DFT results

compound	method	remark	result
Im-3m W(110) on P21212 As2SO6(001), fit 2	r²SCAN+rVV10 with HSE06 band edges	this method failed a lab check: a barrier's change between two metals on one substrate	n-type Schottky barrier 2.88 eV; p-type Schottky barrier 2.84 eV
Lu2WO6(001) [P2/c] with a HfSi2(010) [Cmcm] overlayer, fit 3	r²SCAN+rVV10 with HSE06 band edges	this method failed a lab check: a barrier's change between two metals on one substrate	n-type Schottky barrier 0.783 eV; p-type Schottky barrier 3.96 eV
IrGe/ZnTe(110) Schottky junction	r²SCAN with HSE06 band edges	this method failed a lab check: a barrier's change between two contacts on one III–V crystal; this method failed a lab check: a barrier's change between two nitrides or other such compounds on Si or Ge	n-type Schottky barrier 1.16 eV; p-type Schottky barrier 0.797 eV
W(110)/La-ended La2SiO5(010)	r²SCAN+rVV10 with HSE06 band edges	-	n-type Schottky barrier 1.93 eV